- Al0.25Ga0.75N capped with SiO2 on its polar surfaces, mean line of the regular O atoms inside the amorphous SiO2 in a stack: PBEsol on HSE06 geometries (remark: one small model of the interface) standard deviation over atoms of the initial-state O 1s shift 0.17 eV
- amorphous indium gallium zinc oxide with an atomic ratio of In:Ga:Zn = 1:1:2, 90 O atoms, defect-free, quenched sample 2: r²SCAN (remark: not checked against measurements; a learned potential made the glass) standard deviation over atoms of the initial-state O 1s shift 0.39 eV, lowest initial-state O 1s binding-energy shift (relative to their mean) -1.07 eV, highest initial-state O 1s binding-energy shift (relative to their mean) 0.83 eV
- Ga-Zn-O in the amorphous phase (Ga:Zn at. ratio 1:2), 84 O atoms, defect-free, quenched sample 2: r²SCAN (remark: not checked against measurements; a learned potential made the glass) standard deviation over atoms of the initial-state O 1s shift 0.39 eV, lowest initial-state O 1s binding-energy shift (relative to their mean) -0.89 eV, highest initial-state O 1s binding-energy shift (relative to their mean) 0.90 eV
- In-Zn-O in the amorphous phase (In:Zn at. ratio 1:1), 90 O atoms, defect-free, quenched sample 4: r²SCAN (remark: not checked against measurements; a learned potential made the glass) standard deviation over atoms of the initial-state O 1s shift 0.32 eV, lowest initial-state O 1s binding-energy shift (relative to their mean) -0.99 eV, highest initial-state O 1s binding-energy shift (relative to their mean) 0.67 eV
- amorphous HfO2 between TaN(001) electrodes with 4.8 more O per nm², mean line of the regular O atoms 3 to 5.5 Å from the metal in the amorphous HfO2 in a stack: PBEsol on r2SCAN geometries (remark: one small model of the interface; the stack has a lower, rebuilt form) standard deviation over atoms of the initial-state O 1s shift 0.27 eV
- orthorhombic-phase (100) Hf0.5Zr0.5O2 on top of a-SiO2, mean line of the regular O atoms inside the orthorhombic Hf0.5Zr0.5O2 in a stack: PBEsol on HSE06 geometries (remark: one small model of the interface; the alloy is an ordered stand-in) standard deviation over atoms of the initial-state O 1s shift 0.20 eV
- monoclinic HfO2(010) between Mo(110) electrodes with 5.6 more O per nm², mean line of the regular O atoms 3 to 5.5 Å from the metal in the monoclinic HfO2(010) in a stack: PBEsol on r2SCAN geometries (remark: one small model of the interface) standard deviation over atoms of the initial-state O 1s shift 0.30 eV
- low-density a-InGaZnO4 (ρ = 5.53 g/cm³), 96 O atoms, defect-free, quenched sample 5: r²SCAN (remark: not checked against measurements; a learned potential made the glass) standard deviation over atoms of the initial-state O 1s shift 0.41 eV, lowest initial-state O 1s binding-energy shift (relative to their mean) -0.94 eV, highest initial-state O 1s binding-energy shift (relative to their mean) 0.98 eV
- amorphous Ga-Zn oxide (Ga:Zn = 1:5), 78 O atoms, defect-free, quenched sample 1: r²SCAN (remark: not checked against measurements; a learned potential made the glass) standard deviation over atoms of the initial-state O 1s shift 0.35 eV, lowest initial-state O 1s binding-energy shift (relative to their mean) -0.86 eV, highest initial-state O 1s binding-energy shift (relative to their mean) 1.13 eV
- amorphous In-Ga oxide (In:Ga = 2:1), 108 O atoms, defect-free, quenched sample 1: r²SCAN (remark: not checked against measurements; a learned potential made the glass) standard deviation over atoms of the initial-state O 1s shift 0.33 eV, lowest initial-state O 1s binding-energy shift (relative to their mean) -0.84 eV, highest initial-state O 1s binding-energy shift (relative to their mean) 1.00 eV
- amorphous HfO2 on amorphous SiO2 (model 2), mean line of the regular O atoms inside the amorphous HfO2 in a stack: PBEsol on HSE06 geometries (remark: one small model of the interface) standard deviation over atoms of the initial-state O 1s shift 0.25 eV
- amorphous indium gallium zinc oxide with an atomic ratio of In:Ga:Zn = 1:2:1, 99 O atoms, defect-free, quenched sample 3: r²SCAN (remark: not checked against measurements; a learned potential made the glass) standard deviation over atoms of the initial-state O 1s shift 0.35 eV, lowest initial-state O 1s binding-energy shift (relative to their mean) -1.09 eV, highest initial-state O 1s binding-energy shift (relative to their mean) 0.86 eV
- amorphous ZrO2 film with TiN(001) top and bottom electrodes, mean line of the regular O atoms 3 to 5.5 Å from the metal in the amorphous ZrO2 in a stack: PBEsol on r2SCAN geometries (remark: one small model of the interface; the stack has a lower, rebuilt form) standard deviation over atoms of the initial-state O 1s shift 0.29 eV
- (0001) GaN capped with Al2O3, mean line of the regular O atoms inside the amorphous Al2O3 in a stack: PBEsol on HSE06 geometries (remark: one small model of the interface; the glass has partly ordered) standard deviation over atoms of the initial-state O 1s shift 0.40 eV
- Ga-Zn-O in the amorphous phase (Ga:Zn at. ratio 5:1), 102 O atoms, defect-free, quenched sample 1: r²SCAN (remark: not checked against measurements; a learned potential made the glass) standard deviation over atoms of the initial-state O 1s shift 0.39 eV, lowest initial-state O 1s binding-energy shift (relative to their mean) -1.07 eV, highest initial-state O 1s binding-energy shift (relative to their mean) 0.94 eV
- orthorhombic Hf0.5Zr0.5O2 between W(001) electrodes with 6.0 more O per nm², mean line of the regular O atoms 3 to 5.5 Å from the metal in the orthorhombic Hf0.5Zr0.5O2 in a stack: PBEsol on r2SCAN geometries (remark: one small model of the interface; the stack has a lower, rebuilt form) standard deviation over atoms of the initial-state O 1s shift 0.27 eV